- bare MgO(100), surface Mg atom (bonded to 5 O; 2.2 Å below the adsorbate-free surface's top heavy atom) beside intact adsorbed SiCl4, coverage 0.71 per nm²: HSE06 ΔSCF on r2SCAN+rVV10 geometries (remark: its lab check passed, but had no case like this; its calibration, in a metal, may not carry over; a bond of the surface opens) EB(Mg 2p3/2) (adsorbate-free surface E_vac = 0, calibrated to one experimental line) 53.65 eV